First-principles data

[r2SCAN+D3(BJ)] AlGaSe3 in Cmc2_1, #36: electron band mass = 0.20 m0
[vdW-DF] InS2Sb3Te4 in P1, #1, isolated sheet, 2 layers: electron band mass = 0.39 m0
[AM05] O10Pb4STe in Cm, #8: electron band mass = 0.54 m0
[HISS] Ga4In2SeTe5 in Cm, #8, isolated sheet, 1 layer: electron band mass = 0.25 m0
[DFT (PBEsol)] BaF10La2Sr in I4/mmm, #139 (remark: doubtful): electron band mass = 9.05 m0
[HSE06+D3(BJ)] BO3Sb in P-1, #2, isolated sheet, 2 layers: electron band mass = 1.19 m0
[HISS] Ca2MgS3 in P-3m1, #164: electron band mass = 0.41 m0
[EV93] Be2In4SiGeN8 in Amm2: electron band mass = 0.19 m0